Calculations on Hf3ZrSe8 [P-1] with rev-vdW-DF2 (remark: doubtful: it includes the strain energy of another functional's geometry) yield an E_f of -1.35 eV per atom.
Calculations on Re4Se5Te3 [P3m1] with DFT-LDA yield a density of electronic states g(E) within roughly 0.4 eV on either side of the Fermi level of 0.824 states/eV per atom.
Calculations on Pb2ZrTiO6 [Pmm2] with DFT (PBEsol) (remark: doubtful) yield a m_h* (harmonic average over directions) of 0.480 m₀.
With PET-OMat-S (machine-learned potential), we obtain for SiNb2N3 [P-3m1] a K_0 of 280 GPa.